Formula & System & Functional & Remark & (+6/+5) charge transition level above the VBM of monoclinic HfO$_2$ [eV] \\
\hline
O vacancy with 2 N in place of 2 O beside it near the interface of monoclinic HfO2(001) on amorphous SiO2 & 0.2 Å from interface 1, on the monoclinic HfO$_2$ side & TASK & one site in one model; a metastable level in HSE06; involves a charge at which two N have bonded as N2 or its anion; the defect moves or rebonds away from this site; its depth differs with its charge; the same calculation in HSE06 missed its lab check & 3.66 \\